When wurtzite ZnO with Ti on 2.08% of the cation sites and compensating vacancies on 2.08% of the cation sites (stress-free, one quasi-random Zn46TiO48 cell) is calculated with DFT-r2SCAN (remark: the same calculation in r2SCAN+rVV10 missed its lab check), the ε_xx^∞ (x ⊥ c) is 4.27 and the high-frequency dielectric constant parallel to the c axis is 4.34. When an N vacancy near the interface of Si3N4 on the polar faces of Al0.25Ga0.75N (1.4 Å into the amorphous Si3N4 from interface 2, the N face, (000-1), of Al0.25Ga0.75N against Si3N4, at a site bonded to 3 Si) is calculated with DFT-HSE06 (remark: one site in one model; shallow levels aren't counted), the charge state with minimum formation energy at the Al0.25Ga0.75N VBM is 1 e and the stable charge state for the Fermi level at the Al0.25Ga0.75N conduction band minimum is -1 e. We ran PBEsol + harmonic transition-state theory on rescaled r2SCAN geometries and vibrations on migration of the F interstitial in W in No. 229 (remark: not checked against measurements; most of the impurity would be trapped at vacancies, so a measured diffusivity would be lower) and found that its base-10 logarithm of the diffusivity D (m²/s) at 100 °C is -11.4, its base-10 logarithm of the diffusivity D (m²/s) at 400 °C is -9.5, its base-10 logarithm of the diffusivity D (m²/s) at 800 °C is -8.5, its apparent activation energy of the diffusion coefficient at 400 °C is 0.33 eV and its log₁₀ of the diffusivity prefactor in m²/s at 400 °C is -7.0. When an O atom (neighbours Zn at 1.87 Å (which has 3 O), Zn at 2.06 Å (5 O), In at 2.09 Å (5 O), Zn at 2.13 Å (5 O); 2.45 Å from the defect) at an O vacancy (charge +2; the missing O was bonded to 1 In and 3 Zn; nearest metals Zn at 2.0 Å, Zn at 2.3 Å, In at 2.6 Å, Zn at 2.7 Å and Zn at 3.3 Å) in amorphous InZnO_x (In/Zn = 1/3) (broadened by 1 eV, energy scale aligned to the experimental peak of ZnO) is calculated with r2SCAN with half a core hole (remark: such values missed their lab check; a learned potential made the glass), the O K-edge absorption onset at a cross section of 0.25 Mb is 531.40 eV, the center of gravity of the O K-edge absorption from 528 to 548 eV is 538.90 eV, the O K-edge XAS peak position (1st of 3 peaks) is 533.8 eV, the position of the 2nd of 3 oxygen K-edge absorption peaks is 541.5 eV and the energy of the 3rd of 3 absorption maxima at the oxygen K edge is 545.8 eV.